Computed values

PBEsol run on Sr₂Co₃O₅ (Immm) finished: net magnetic moment = 0.70 μB per atom
WC run on SrEuMg2Bi4 (Cmcm) finished: net magnetic moment = 0.85 μB per atom